Calculated properties

Task: estimate the r2SCAN+rVV10 result for InMe3 adsorbed on 4H-SiC(0001), with one H on each top Si atom (coverage 1.02 per nm², intact).
Answer: minimum nonbonded In(ads)···H(surf) distance 2.50 angstrom